Simulation summary

a regular Al-O bond near the interface of Al2O3 on In0.5Ga0.5As(110), 1.8 Å into the amorphous Al2O3 from interface 1, the upper (110) face of In0.5Ga0.5As against Al2O3, total charge 0, reaction: Al-O + H2 → Al-H + H-O; r²SCAN+rVV10 + transition-state theory with a kT/h prefactor (remark: one path at one site in one model; may include a change elsewhere in the stack; not checked against measurements); base-10 logarithm of the zero-point-corrected forward rate in s⁻¹ at 125 °C 1.8; base-10 logarithm of the zero-point-corrected forward rate in s⁻¹ at 400 °C 6.6
oxygen vacancy near the a-HfO2/a-SiO2 interface, 0.6 Å into the amorphous HfO2 from interface 2, total charge 0, reaction: the O vacancy + H2 → 2 H on its cations; r²SCAN + transition-state theory with a kT/h prefactor (remark: one path at one site in one model; not checked against measurements); base-10 logarithm of the zero-point-corrected forward rate in s⁻¹ at 125 °C 8.1; base-10 logarithm of the zero-point-corrected forward rate in s⁻¹ at 400 °C 10.3; log10(k_rev/s⁻¹) with zero-point energy correction at 125 °C -13.4; log10(k_rev/s⁻¹) with zero-point energy correction at 400 °C -2.4
near-interface V_S, amorphous Al2O3 on 1L MoS2, 1.5 Å into the monolayer MoS2 from interface 1, total charge +2, reaction: H in the S vacancy + H on a nearby anion → the vacancy + H2; HSE06+D3(BJ) + transition-state theory with a kT/h prefactor (remark: one path at one site in one model; a lower spin state wasn't relaxed; not checked against measurements); base-10 logarithm of the zero-point-corrected forward rate in s⁻¹ at 125 °C 5.2; base-10 logarithm of the zero-point-corrected forward rate in s⁻¹ at 400 °C 8.6
an O vacancy near the interface of amorphous HfO2 on monolayer WS2, 1.6 Å into the amorphous HfO2 from interface 2, total charge +1, reaction: H in the O vacancy → the vacancy + H on a nearby anion; HSE06+D3(BJ) + transition-state theory with a kT/h prefactor (remark: one path at one site in one model; may include a change elsewhere in the stack; not checked against measurements); base-10 logarithm of the zero-point-corrected forward rate in s⁻¹ at 125 °C -21.1; base-10 logarithm of the zero-point-corrected forward rate in s⁻¹ at 400 °C -7.0
regular O atom near the interface of SiO2 on 4H-SiC(1-100), 1.2 Å into the amorphous SiO2 from interface 2, total charge +1, reaction: H in a bond of the channel → H on the interface's O; HSE06 + transition-state theory with a kT/h prefactor (remark: one path at one site in one model; not checked against measurements); base-10 logarithm of the zero-point-corrected forward rate in s⁻¹ at 125 °C -3.6; base-10 logarithm of the zero-point-corrected forward rate in s⁻¹ at 400 °C 3.4; log10(k_rev/s⁻¹) with zero-point energy correction at 125 °C -13.3; log10(k_rev/s⁻¹) with zero-point energy correction at 400 °C -2.4
SiO2/Si0.75Ge0.25(001) strained to Si, Si dangling bond (backed by two Si and one Ge, a model of the Pb1 centre) near the interface, 1.0 Å into the Si0.75Ge0.25 from interface 1, total charge 0, reaction: Si-H + NH3 → Si-NH2 + H2; RPBE + transition-state theory with a kT/h prefactor (remark: one path at one site in one model; the bonds that change differ from those named; an end point may not be fully relaxed; not checked against measurements); base-10 logarithm of the zero-point-corrected forward rate in s⁻¹ at 125 °C -11.3; base-10 logarithm of the zero-point-corrected forward rate in s⁻¹ at 400 °C -1.2; log10(k_rev/s⁻¹) with zero-point energy correction at 125 °C -10.0; log10(k_rev/s⁻¹) with zero-point energy correction at 400 °C -0.4
N DB with three Ga back bonds near the SiO2/GaN interfaces on the polar faces, 0.8 Å into the GaN from interface 2, the N face, (000-1), of GaN against SiO2, total charge 0, reaction: N-H + H′2 → N-H′ + HH′; r²SCAN+rVV10 + transition-state theory with a kT/h prefactor (remark: one path at one site in one model; not checked against measurements); base-10 logarithm of the zero-point-corrected forward rate in s⁻¹ at 125 °C -13.3; base-10 logarithm of the zero-point-corrected forward rate in s⁻¹ at 400 °C -2.4; log10(k_rev/s⁻¹) with zero-point energy correction at 125 °C -13.3; log10(k_rev/s⁻¹) with zero-point energy correction at 400 °C -2.3
SiO2/Si0.5Ge0.5(001) strained to Si, Si dangling bond (backed by two Si and one Ge, a model of the Pb1 centre) near the interface, 1.0 Å into the Si0.5Ge0.5 from interface 1, total charge 0, reaction: Si• + HCl → Si-Cl + H; RPBE + transition-state theory with a kT/h prefactor (remark: one path at one site in one model; a route with other bond changes is lower; not checked against measurements); base-10 logarithm of the zero-point-corrected forward rate in s⁻¹ at 125 °C -7.0; base-10 logarithm of the zero-point-corrected forward rate in s⁻¹ at 400 °C 1.4; log10(k_rev/s⁻¹) with zero-point energy correction at 125 °C 9.1; log10(k_rev/s⁻¹) with zero-point energy correction at 400 °C 10.9
near-interface Ge dangling-bond defect backed by one Ge and two O in GeO2 on Ge(001) (model 2), 1.1 Å into the amorphous GeO2 from interface 1, total charge 0, reaction: Ge-H + H′2 → Ge-H′ + HH′; r²SCAN+rVV10 + transition-state theory with a kT/h prefactor (remark: one path at one site in one model; not checked against measurements); base-10 logarithm of the zero-point-corrected forward rate in s⁻¹ at 125 °C -21.2; base-10 logarithm of the zero-point-corrected forward rate in s⁻¹ at 400 °C -7.0; log10(k_rev/s⁻¹) with zero-point energy correction at 125 °C -14.6; log10(k_rev/s⁻¹) with zero-point energy correction at 400 °C -3.1